At the r²SCAN+rVV10 level, a film of Fe(110) on Y<sub>2</sub>SiO<sub>5</sub>(−111) (remark: this method failed a lab check: a work of adhesion's change between two substrates) shows an interfacial cleavage energy of 1.39 J/m^2, an adhesion energy W<sub>ad</sub> (capped at twice the metal's surface energy) of 1.39 J/m^2 and a wetting angle of 121 degrees.
According to r²SCAN+rVV10, P63/mmc MoSe2(0001) on I41/a BaWO4(001) has a work of separation (WoS) of 0.300 J/m^2, a minimum atom–atom distance between film and substrate of 3.11 Å and an interfacial dipole of 0.0306 eV.
At the r²SCAN+rVV10 level, a film of Fm-3m Ir(111) on P4/mmm MnPt(101) shows a work of separation (WoS) of 4.50 J/m^2, a minimum atom–atom distance between film and substrate of 2.69 Å and a Φ(Ir) − Φ(MnPt) of 0.600 eV.
At the r²SCAN+rVV10 level, a film of R-3c Al<sub>2</sub>O<sub>3</sub>(01-12) on P2/c NiWO<sub>4</sub>(010) shows a work of separation (WoS) of 1.91 J/m^2, a minimum atom–atom distance between film and substrate of 1.92 Å and an interfacial dipole of 0.976 eV.
According to r²SCAN+rVV10, F-43m CuI(111)A on I222 Ag2BaSnS4(100) has a work of separation (WoS) of 0.692 J/m^2, a minimum atom–atom distance between film and substrate of 2.19 Å and an interfacial dipole of 0.707 eV.
At the r²SCAN+rVV10 level, a film of Fm-3m Ag(111) on Fm-3m Pd(111) shows a work of separation (WoS) of 2.98 J/m^2, a minimum atom–atom distance between film and substrate of 2.62 Å and a Φ(Ag) − Φ(Pd) of -0.812 eV.
At the r²SCAN+rVV10 level, a film of F-43m CdS(110) on F-43m CdTe(110) shows a work of separation (WoS) of 0.273 J/m^2, a minimum atom–atom distance between film and substrate of 2.54 Å and an interfacial dipole of 0.488 eV.
At the r²SCAN+rVV10 level, a film of Pnma Co<sub>2</sub>Si(001) on Fm-3m SrO(100) (remark: this method failed a lab check: work of separation) shows a work of separation (WoS) of 1.41 J/m^2.
At the r²SCAN+rVV10 level, a film of I-42d CuBSe<sub>2</sub>(110) on P2<sub>1</sub>/c La<sub>2</sub>SiO<sub>5</sub>(10-1) shows a work of separation (WoS) of 0.523 J/m^2, a minimum atom–atom distance between film and substrate of 1.99 Å and an interfacial dipole of 0.410 eV.
According to r²SCAN+rVV10, a film of P4<sub>2</sub>/nmc HfO<sub>2</sub>(001) on P2<sub>1</sub> HfZrO<sub>4</sub>(001) [ferroelectric hafnia (100)] has a work of separation (WoS) of 3.67 J/m^2, a minimum atom–atom distance between film and substrate of 2.13 Å and an interfacial dipole of 0.0415 eV.
At the r²SCAN+rVV10 level, a film of Im-3m Fe(100) on P4/nmm PbClF(001) (remark: this method failed a lab check: work of separation) shows a work of separation (WoS) of 0.600 J/m^2.
At the r²SCAN+rVV10 level, a film of Fm-3m BaF<sub>2</sub>(111) on Fm-3m K<sub>2</sub>PdCl<sub>6</sub>(111) shows a work of separation (WoS) of 0.288 J/m^2, a minimum atom–atom distance between film and substrate of 2.62 Å and an interfacial dipole of -0.258 eV.